Q: What does HISS give for rhombohedral MgTiBr₆ in #148?
A: The single-crystal elastic constant C13 is 16.73 GPa, the single-crystal elastic constant C33 is 60.79 GPa, the single-crystal elastic constant C44 is 21.18 GPa, the ν_H is 0.198, the v_L (polycrystal) is 3.389 km/s and the transverse sound velocity v_t of the polycrystalline aggregate is 2.080 km/s.

Q: What does SG4 give for tetragonal Hg₂SiS₄ in #121?
A: The single-crystal elastic constant C13 is 30.84 GPa, the single-crystal elastic constant C33 is 48.73 GPa, the single-crystal elastic constant C44 is 23.14 GPa, the ν_H is 0.313, the v_L (polycrystal) is 3.118 km/s and the transverse sound velocity v_t of the polycrystalline aggregate is 1.625 km/s.

Q: What does r2SCAN meta-GGA give for trigonal MgCd₅Se₂Te₄ in #156?
A: The single-crystal elastic constant C13 is 29.65 GPa, the single-crystal elastic constant C33 is 71.70 GPa, the single-crystal elastic constant C44 is 11.77 GPa, the ν_H is 0.354, the v_L (polycrystal) is 3.409 km/s and the transverse sound velocity v_t of the polycrystalline aggregate is 1.620 km/s.

Task: estimate the DFT (PBEsol) result for tetragonal Au₃Cu in #139.
Answer: single-crystal elastic constant C13 156.2 GPa, single-crystal elastic constant C33 202.8 GPa, single-crystal elastic constant C44 41.44 GPa and ν_H 0.435

Q: What does DFT (PBEsol) give for tetragonal FeCo₈ in #139?
A: The single-crystal elastic constant C13 is 196.2 GPa, the single-crystal elastic constant C33 is 323.4 GPa, the single-crystal elastic constant C44 is 155.1 GPa, the largest single-site spin moment (m_max) is 2.574 μB, the ν_H is 0.301 and the v_L (polycrystal) is 6.454 km/s.

Q: What does DFT (PBEsol) give for rhombohedral Mn₂CrGeS₆ in #146?
A: The single-crystal elastic constant C13 is 77.79 GPa, the single-crystal elastic constant C33 is 156.4 GPa, the single-crystal elastic constant C44 is 76.81 GPa, the largest single-site spin moment (m_max) is 2.403 μB, the ν_H is 0.259 and the v_L (polycrystal) is 6.518 km/s.

Task: estimate the HSE06 hybrid DFT result for tetragonal TiFePt₂ in #139.
Answer: single-crystal elastic constant C13 147.3 GPa, single-crystal elastic constant C33 368.0 GPa, single-crystal elastic constant C44 120.0 GPa, largest single-site spin moment (m_max) 3.399 μB, ν_H 0.287 and v_L (polycrystal) 5.014 km/s

Q: What does HSE06 hybrid DFT give for tetragonal PtPdAgGa in #99?
A: The single-crystal elastic constant C13 is 121.9 GPa, the single-crystal elastic constant C33 is 186.1 GPa, the single-crystal elastic constant C44 is 63.61 GPa, the ν_H is 0.342, the v_L (polycrystal) is 4.113 km/s and the transverse sound velocity v_t of the polycrystalline aggregate is 2.016 km/s.

Task: estimate the r2SCAN meta-GGA result for tetragonal Fe₅Co₃ in #139.
Answer: single-crystal elastic constant C13 146.0 GPa, single-crystal elastic constant C33 314.5 GPa, single-crystal elastic constant C44 147.8 GPa, largest single-site spin moment (m_max) 2.957 μB, ν_H 0.255 and v_L (polycrystal) 6.631 km/s

Task: estimate the DFT (PBEsol) result for trigonal Ag₂Ni in #164.
Answer: single-crystal elastic constant C13 94.37 GPa, single-crystal elastic constant C33 232.4 GPa, single-crystal elastic constant C44 38.99 GPa, ν_H 0.352, v_L (polycrystal) 4.462 km/s and transverse sound velocity v_t of the polycrystalline aggregate 2.132 km/s

Task: estimate the r2SCAN meta-GGA result for rhombohedral InSiP in #160.
Answer: single-crystal elastic constant C13 36.14 GPa, single-crystal elastic constant C33 166.6 GPa, single-crystal elastic constant C44 35.24 GPa, ν_H 0.260, estimated Vickers hardness (empirical correlation) 6.412 GPa and v_L (polycrystal) 5.678 km/s

Q: What does DFT (PBEsol) give for tetragonal ZrTiCoSi₂ in #119?
A: The single-crystal elastic constant C13 is 121.3 GPa, the single-crystal elastic constant C33 is 256.5 GPa, the single-crystal elastic constant C44 is 50.65 GPa, the largest single-site spin moment (m_max) is 0.581 μB, the ν_H is 0.352 and the v_L (polycrystal) is 6.318 km/s.